Simulation summary

Measurements on V4O7 (P-1) find a formation enthalpy of -2663.6 kJ/mol (298 K). r²SCANh predicts that Magnéli phase tetravanadium heptoxide has an enthalpy of formation of -2.78 eV atom⁻¹.

HSE06 predicts that alpha-hafnium oxyphosphate [C2/m, no. 12] has a calculated smallest valence-to-conduction band separation at the same k-point of 6.98 eV.

HSE06 predicts that SrCu2O2 [I41/amd] has a frequency of the highest optical mode at Γ calculated with the HSE06 hybrid functional, neglecting LO–TO splitting of 604 cm^-1, a Raman scattering efficiency of the strongest peak above 50 cm⁻¹ (HSE06) of 40.8 10⁻⁹ per cm and steradian, a total Raman scattering efficiency above 50 cm⁻¹ (HSE06, LO modes excluded) of 62.0 10⁻⁹ per cm and steradian, an area of the dominant Raman line normalised to that of the whole spectrum, from the HSE06 hybrid functional of 66 % and a HSE06 Raman shift of the most intense line of 524 cm^-1.

r²SCAN+rVV10 gives TaRu2 [I4/mmm] a volumetric mass density of 14.18 g/cm^3, an energy relative to competing phases of 276 meV per atom, a cohesion energy of 7.32 eV atom⁻¹ and a N(EF) of 0.78 per eV per atom.

r2SCAN gives rhombohedral Cu7Ni [R-3m, no. 166] a volumetric mass density of 9.27 g/cm^3, an energy relative to competing phases of 9 meV per atom, a cohesion energy of 3.97 eV atom⁻¹ and a N(EF) of 0.36 per eV per atom.

G0W0 from r²SCAN gives orthorhombic NaSi2N3 [Cmc21, no. 36] a calculated minimum direct G0W0 band gap without excitonic effects of 6.69 eV.

r2SCAN predicts that Sr2Ag5Al5 [Pmmm] has an enthalpy of formation of -0.28 eV atom⁻¹.

r²SCAN, intrinsic part, bands filled at 300 K predicts that orthorhombic Rh2SrB2 [Fddd, no. 70] has a r2SCAN spin Hall conductivity with spin polarization parallel to the spin current of 28 ħ/e S/cm and a r2SCAN SHC of 27 ħ/e S/cm.

r2SCAN predicts that tetragonal K2Cs2OI2 [I4/mmm, no. 139] has an incompressibility of 12 GPa.

PBEsol predicts that tetragonal ZrSc4N4 [I4/m, no. 87] (wavelength: 555, thickness: 200) has a CIELAB yellow-blue coordinate b* of 2, a CIELAB chroma of 20, a flat-surface absorptance averaged over the solar spectrum of 54 %, a daylight transmittance at a film thickness of 200 nm of 0.00 %, a photon-energy span of the hyperbolic band of 0.00 eV and a reflectance contrast between polarisations at 555 nm of 10 points.

r2SCAN predicts that HoB6 [Pm-3m] has an enthalpy of formation of -0.44 eV atom⁻¹.

r2SCAN gives an ε-SnAg3(010) slab [Pmmn, no. 59] an electron work function of 4.26 eV.